Ga7NbSb8 (F-43m); r²SCAN; max. atomic moment 1.24 Bohr magnetons; magnetisation μ_0M 0.00 T; energy advantage of parallel spin alignment over the best alternative arrangement -21 meV per magnetic atom
Al4GeSe3 (P-3m1); r²SCAN; bulk modulus B 23 GPa
GdNaGe30Te24Se8 (R3m); r2SCAN+rVV10 (remark: the magnetic order is undecided); max. atomic moment 7.05 Bohr magnetons; magnetisation μ_0M 0.05 T; energy advantage of parallel spin alignment over the best alternative arrangement 0.0 meV per magnetic atom
Ag2SrGeS4 (I222), (010) surface plane; r2SCAN+rVV10; γ_surf 0.49 J m⁻²
ordered Hg0.5Cd0.5F2 (P4/mmm); r2SCAN+rVV10; ρ 8.01 g/cm³; energy above the lowest-energy combination of other phases 6 meV/atom; cohesive energy per atom 3.03 eV/atom
Pd2HoGe (Pnma), (211) surface plane; r²SCAN; work function φ 4.12 eV
Ir2Se3O9 (P63/m); a learned potential, on slabs that it relaxed and DFT didn't; average surface energy of the equilibrium crystal shape from slabs relaxed with a machine-learned potential rather than DFT 0.60 J m⁻²; area fraction of the dominant facet family in the Wulff shape (MLIP-relaxed slabs, no DFT relaxation) 62 %; equilibrium crystal shape (ECS) flatness (slabs relaxed by ML potential, not DFT) 1; elongation of the Wulff construction from slabs optimized with a machine learning interatomic potential but not with DFT 1.62; ECS sphericity from MLFF-relaxed slabs without DFT relaxation 0.90
CuTa2GeSi2As (P4/nmm); r²SCAN; calculated bandgap energy 0.00 eV